compound  symmetry  functional  magnetic moment per atom [μ_B/atom]  measured
tetragonal Ca4Bi2Se  I-42d  r²SCAN+rVV10  0.0  -
monoclinic Ni2OsIr2  C2/m  DFT (r2SCAN)  0.0  -
cubic double perovskite Pb2MgWO6  -  r²SCAN+rVV10  0.0  -
rhombohedral Li2BaTh3Ge4  R-3m  DFT (r2SCAN)  0.0  -
tetragonal ordered CsIn0.5Al0.5O2  I-4  DFT (r2SCAN)  0.0  -
orthorhombic CuHgSBr  Pbam  DFT (r2SCAN)  0.0  -
CsLa2H2S2  P-3m1  DFT (r2SCAN)  0.0  -
cubic BaPd3  Pm-3m  DFT (PBE)  0.0  -
delafossite AgCoO2  R-3m  DFT (r2SCAN)  0.0  -
rhombohedral PaTe  R-3m  DFT (r2SCAN)  0.0  -
tetragonal Na2SnF6  P42/mnm  DFT (r2SCAN)  0.0  -
rhombohedral TlSnF3  R3c  optB86b-vdW  0.0  -
hexagonal Ca3(CN2)S2  P63/mmc  DFT (r2SCAN)  0.0  -
Tl2MoO6  I-42m  r²SCAN+U  0.0  -
GdRu2  P63/mmc  DFT (r2SCAN)  2.1  saturation moment per atom = 2.1 μB (MgZn2 type, 0 K)
α-Mg3Bi2  -  DFT (r2SCAN)  0.0  -
Cd2SCl2  I-42d  DFT (r2SCAN)  0.0  -
tetragonal Na5AuO2Se  P4/mmm  r²SCAN+rVV10  0.0  -
trigonal RbRaBaPt  P3m1  r²SCAN+rVV10  0.0  -
orthorhombic Bi2GeO5  Cmc21  DFT (r2SCAN)  0.0  -
ThFeC2  Amm2  DFT (r2SCAN)  0.0  -
monoclinic LuBiO2Cl2  P21/m  r²SCAN+D4  0.0  -
rhombohedral La2BiI2  R-3m  rev-vdW-DF2  0.0  -
NiPt2Zn  P4/mmm  DFT (PBE)  0.2  -
trigonal BiIrWO6  P312  DFT (r2SCAN)  0.0  -
orthorhombic LuRe2BC  Cmcm  DFT (r2SCAN)  0.0  -
SrThI6  P-31c  r²SCAN+rVV10  0.0  -
Cu5In2Al3O10  P-1  DFT (r2SCAN)  0.0  -
half-Heusler LuPdSb  -  r²SCAN+rVV10  0.0  -
orthorhombic SrAu2  Imma  DFT (PBE)  0.0  -
cubic ZrAs  Fm-3m  DFT (r2SCAN)  0.0  -
wurtzite CdSe  -  DFT (r2SCAN)  0.0  -